Computed values

* amorphous InGaZnO4 (cooled at 270 K/ps), O atom (bonded to 3 In; 2.98 Å from the defect) at an O vacancy (charge 0; the missing O was bonded to 2 In and 2 Zn; nearest metals Zn at 1.5 Å, Zn at 1.9 Å, In at 1.9 Å, In at 2.4 Å and Ga at 3.5 Å): r2SCAN meta-GGA (remark: such values missed their lab check; a learned potential made the glass) quadrupole coupling C_Q of ¹⁷O 6.53 MHz, field-gradient asymmetry η 0.45